Relaxed structures from a DFT study of the gas-phase silylation TaH3Cp2 + SiH4 → TaH3(SiH3)Cp + CpH

They can include metastable forms and fragments. Learned potentials proposed many of the starting structures.

A free molecule (5 C, 11 H, 1 Si and 1 Ta atoms, singlet), relaxed in ωB97X-D3(BJ):
18
pbc="F F F"
Ta 0.279 -0.133 -1.046
C -1.591 1.246 -0.64
H -2.312 1.37 -1.449
C -0.428 2.031 -0.436
H -0.102 2.864 -1.061
C 0.268 1.508 0.688
H 1.192 1.899 1.109
C -0.473 0.396 1.188
H -0.256 -0.162 2.097
C -1.622 0.232 0.357
H -2.394 -0.524 0.479
H 0.647 -0.187 -2.849
H 1.924 0.043 -0.444
H -0.6 -1.651 -0.896
Si 1.178 -1.898 0.534
H 2.16 -1.499 1.588
H 0.216 -2.795 1.245
H 1.917 -2.742 -0.464

The products' complex (10 C, 17 H, 1 Si and 1 Ta atoms, singlet), relaxed in ωB97X-D3(BJ):
29
pbc="F F F"
Ta 0.134 -0.32 0.057
C -1.779 0.909 0.254
H -2.652 0.882 -0.402
C -1.699 0.045 1.42
H -2.361 -0.782 1.678
C -0.571 0.441 2.158
H -0.223 0.003 3.092
C 0.035 1.548 1.435
H 0.854 2.107 1.895
C -1.096 2.217 0.652
H -1.73 2.892 1.267
C 0.07 -1.371 -2.106
H 0.206 -0.777 -3.009
C -1.163 -1.64 -1.461
H -2.142 -1.295 -1.789
C -0.898 -2.451 -0.317
H -1.64 -2.858 0.368
C 0.504 -2.672 -0.256
H 1.028 -3.267 0.49
C 1.104 -1.996 -1.355
H 2.168 -1.968 -1.588
H 1.912 0.035 0.17
H 1.082 -0.939 1.414
H 0.458 0.979 -1.157
Si 1.974 1.558 -0.564
H 1.413 2.919 -0.821
H 3.01 1.846 0.479
H 2.729 1.165 -1.791
H -0.727 2.789 -0.211
